When TiW31 [Fm-3m] is calculated with r2SCAN, the net magnetic moment is 0.00 μB per atom. We ran rev-vdW-DF2 on S₂Si₃Te [P3m1] and found that its net magnetic moment is 0.00 μB per atom.